DFT results

With r²SCAN+rVV10, we obtain for Hg3CdTe4 [No. 215] a density of 7.31 g/cm³, an energy above competing phases of 4 meV/atom and a cohesive energy of 1.92 eV/atom.